| compound | symmetry | case | method | result |
|---|---|---|---|---|
| TiTaSi4 | C2 | Mo substituting for Ti, 1 in 5 | r2SCAN | substitution energy 1.41 eV |
| B2 NiMn | Pm-3m | (110) surface, 8.1 Å film | PBEsol | surface energy 2.05 J/m² |